DFT results

[PBEsol on HSE06 geometries] wurtzite GaN [P63mc], Hg on Ga's site, charge 0, spin 1/2, about Cs symmetry, nucleus: N with 3 Ga at 1.94 to 1.95 Å and 1 Hg at 2.32 Å, with the most spin: a_iso(¹⁴N) = 11.3 MHz, axial part b of the ¹⁴N hyperfine interaction (A∥ = a_iso + 2b) = 15.7 MHz, ¹⁴N quadrupole coupling constant e²qQ/h = 2.10 MHz, atomic spin population (Voronoi partitioning) = 0.328 electrons